First-principles data

optB88-vdW//rev-vdW-DF2 predicts that the dissociation of adsorbed CH₃CH₂CH₂ to adsorbed CH₃CH₂CH and H on Sc/Si-terminated ScSi(010) (unit cell with c < a < b) (remark: the same calculation in rev-vdW-DF2 missed its lab check; the program warned about an electronic state) has an activation energy from the adsorbed reactant of 1.69 eV.
r2SCAN+rVV10//rev-vdW-DF2 gives splitting of chemisorbed CH₃CH₂CH₂ into adsorbed CH₃CHCH₂ and a hydrogen adatom on Al-terminated RuAl(100) (remark: the same calculation in rev-vdW-DF2 missed its lab check) an activation energy from the adsorbed reactant of 1.13 eV.
RPBE//rev-vdW-DF2 gives the bond scission of adsorbed CH₂CCHC that gives CHCCHC* and H* on iridium (111) an activation energy from the adsorbed reactant of 1.05 eV.
optB88-vdW//rev-vdW-DF2 predicts that the surface reaction CH₃CHCHN(CH₃)CH₃_ads → N(CH₃)₂_ads + CH₃CHCH_ads at the Ni/Si-terminated (111) surface of NiSi (remark: the same calculation in rev-vdW-DF2 missed its lab check) has an activation energy from the adsorbed reactant of 0.82 eV and an apparent activation energy relative to the gas-phase reactant of -1.23 eV.
r2SCAN+rVV10//rev-vdW-DF2 gives the reaction Si2H6* → SiH3SiH2* + H* on Si-terminated ZrSi2(021) (axes c < a < b) (remark: the same calculation in rev-vdW-DF2 missed its lab check; a pose with a barely broken bond is lower) an activation energy from the adsorbed reactant of 0.10 eV.
optB88-vdW//rev-vdW-DF2 predicts that the surface dissociation step CH₂NH* + * → CH₂N* + H* on N/Ti-terminated TiN(100) (remark: the same calculation in rev-vdW-DF2 missed its lab check) has an activation energy from the adsorbed reactant of 1.18 eV and an apparent activation energy relative to the gas-phase reactant of 0.08 eV.
rev-vdW-DF2 gives the reaction HCO* → CH* + O* on Al-terminated Al3Ti(110) (remark: this method missed its lab check) an activation energy from the adsorbed reactant of 0.11 eV.
rev-vdW-DF2 gives the reaction Ni(cyclo[CCHCHCHCH])(NO)* → Ni(NO)* + cyclo[CCHCHCHCH]* on Ni-terminated δ-Ni2Si(100) (axes b < a < c) (remark: this method missed its lab check) an activation energy from the adsorbed reactant of 0.60 eV.
rev-vdW-DF2 predicts that the surface dissociation step Hf(NH₃)Br₄* + * → Hf(NH₃)Br₃* + Br* on Hf/N-terminated HfN(100) (remark: this method missed its lab check; the program warned about an electronic state) has an activation energy from the adsorbed reactant of 0.74 eV.
r2SCAN+rVV10//rev-vdW-DF2 gives the reaction CNH₂(a) → CNH(a) + H(a) on RhSi(011) in the MnP structure with Si termination (axes b < a < c) (remark: the same calculation in rev-vdW-DF2 missed its lab check) an activation energy from the adsorbed reactant of 1.12 eV.
optB88-vdW//rev-vdW-DF2 predicts that cyclo[CH₂CH₂CH₂CH₂CH₂CH₂CH₂CH₂]* → cyclo[CH₂CH₂CH₂CH₂CH₂CH₂CH₂CH]* + H* on Rh(111) (remark: the same calculation in rev-vdW-DF2 missed its lab check) has an activation energy from the adsorbed reactant of 0.79 eV and an apparent activation energy relative to the gas-phase reactant of -0.20 eV.
r2SCAN+rVV10//rev-vdW-DF2 gives the dissociation of Al(N(CH₃)₂)2(Me-amd)* into Al(N(CH₃)₂)(Me-amd)* and N(CH₃)₂* on Al/Ir-terminated IrAl(110) (Me-amd: N,N'-dimethylacetamidinate) (remark: the same calculation in rev-vdW-DF2 missed its lab check) an activation energy from the adsorbed reactant of 1.02 eV and an apparent activation energy relative to the gas-phase reactant of -2.11 eV.
optB88-vdW//rev-vdW-DF2 gives the bond scission of adsorbed AlHF that gives AlF* and H* on molybdenum (110) (remark: the same calculation in rev-vdW-DF2 missed its lab check) an activation energy from the adsorbed reactant of 0.05 eV.
rev-vdW-DF2 predicts that the reaction CH3C* → CH3* + C* on Cu(111) (remark: this method missed its lab check) has an activation energy from the adsorbed reactant of 2.37 eV.
RPBE//rev-vdW-DF2 gives the reaction Ni(iPr-amd)2* → Ni(CH3CH(CH2)NC(CH3)NCH(CH3)CH3)(iPr-amd)* + H* on Al/Ni-terminated NiAl(110) precovered with 2.4 CH3 per nm² (1.64 nm² cell, iPr-amd: N,N'-diisopropylacetamidinate) (remark: the reactant is unbound in this method, so this means little) an activation energy from the adsorbed reactant of 1.47 eV.
rev-vdW-DF2 gives the reaction cyclo[C(CH2CH3)CH2CH2CH2CH2]* → cyclo[C(CH2CH3)CH2CH2CH2CH]* + H* on Si-terminated IrSi(011) (axes b < a < c) (remark: this method missed its lab check) an activation energy from the adsorbed reactant of 0.97 eV.
optB88-vdW//rev-vdW-DF2 gives CHOH* → HCO* + H* on the Si-terminated tetragonal MoSi₂(112) surface (remark: the same calculation in rev-vdW-DF2 missed its lab check; the surface itself rearranges) an activation energy from the adsorbed reactant of 0.86 eV.
optB88-vdW//rev-vdW-DF2 gives the surface reaction SiCl₂N(C(CH₃)(NCH(CH₃)₂))(CH(CH₃)₂)(ads) → iPr-amd(ads) + SiCl₂(ads) on the Co/Si termination of CoSi₂(110) (iPr-amd: N,N'-diisopropylacetamidinate) (remark: the same calculation in rev-vdW-DF2 missed its lab check) an activation energy from the adsorbed reactant of 0.31 eV.
RPBE//rev-vdW-DF2 gives the reaction cyclo[CH2CH2CH2CH2CH]* → cyclo[CH2CH2CH2CHCH]* + H* on Si-terminated C49-TiSi2(021) (axes a < c < b) (remark: the barrier may be too low, as DFT didn't follow the whole path) an activation energy from the adsorbed reactant of 1.65 eV.
r2SCAN+rVV10//rev-vdW-DF2 predicts that the reaction star-C4* → CCC* + C* on Si-terminated tetragonal WSi2(112) (star-C4: three bare carbon atoms around a fourth) (remark: the same calculation in rev-vdW-DF2 missed its lab check; the surface itself rearranges) has an activation energy from the adsorbed reactant of 0.63 eV.
r2SCAN+rVV10//rev-vdW-DF2 predicts that MoO(NH₃)Cl₂_ads → MoOCl₂_ads + NH₃_ads on Mo₂N(001) (β phase, Mo/N surface termination) (remark: the same calculation in rev-vdW-DF2 missed its lab check) has an activation energy from the adsorbed reactant of 0.62 eV.
r2SCAN+rVV10//rev-vdW-DF2 predicts that HCOOH(ads) → COOH(ads) + H(ads) on Ru(0001) at a CO precoverage of 9.8 nm⁻² (slab area 1.02 × 10⁻¹⁴ cm² per cell) (remark: the same calculation in rev-vdW-DF2 missed its lab check on clean surfaces' barriers) has an activation energy from the adsorbed reactant of 1.01 eV, a reverse reaction barrier with respect to separately adsorbed products of 1.06 eV and a ΔΔE_TS (covered − clean, each vs. gas phase) of 0.56 eV.
r2SCAN+rVV10//rev-vdW-DF2 gives the reaction Sc(N(CH3)2)* → Sc* + N(CH3)2* on Al/Sc-terminated Al3Sc(111) (remark: the same calculation in rev-vdW-DF2 missed its lab check) an activation energy from the adsorbed reactant of 1.46 eV.
optB88-vdW//rev-vdW-DF2 predicts that CH₂C* → CHC* + H* on Si-terminated HfSi(210) (b < c < a) (remark: the same calculation in rev-vdW-DF2 missed its lab check) has an activation energy from the adsorbed reactant of 1.12 eV.